Simulation summary

GeSi$_{11}$ in Cm, Va$_{Si}^{0}$ center (site 9 of 11), 36-atom cell, Ge-rich by DFT-LDA (remark: doubtful: it includes the strain energy of another functional's geometry) → formation energy 3.16 eV